| Compound | Symmetry | System | Functional | Remark | Result |
|---|---|---|---|---|---|
| MgAl2 | I41/amd | - | RPBE + Boltzmann transport | the same calculation in r2SCAN missed its lab check | phonon-limited resistivity at 373 K (along a) 8.10 μΩ cm; phonon-limited resistivity at 373 K (along c) 9.20 μΩ cm; phonon-limited resistivity at 373 K (averaged over directions) 8.43 μΩ cm |
| BaAg5 | P6/mmm | - | RPBE + Boltzmann transport | the same calculation in r2SCAN missed its lab check | phonon-limited resistivity at 373 K (along a) 43.4 μΩ cm; phonon-limited resistivity at 373 K (along c) 14.1 μΩ cm; phonon-limited resistivity at 373 K (averaged over directions) 25.6 μΩ cm |
| L11 PtCu | R-3m | - | r2SCAN+SOC + Boltzmann transport | the same calculation in r2SCAN missed its lab check | phonon-limited resistivity at 373 K (along a) 4.52 μΩ cm; phonon-limited resistivity at 373 K (along c) 8.10 μΩ cm; phonon-limited resistivity at 373 K (averaged over directions) 5.30 μΩ cm |
| C54-TiSi2 | - | cell axes in order of increasing length a, b, c | PBEsol + Boltzmann transport | the same calculation in r2SCAN missed its lab check | phonon-limited resistivity at 373 K (along a) 13.2 μΩ cm; phonon-limited resistivity at 373 K (along b) 14.7 μΩ cm; phonon-limited resistivity at 373 K (along c) 15.0 μΩ cm; phonon-limited resistivity at 373 K (averaged over directions) 14.2 μΩ cm |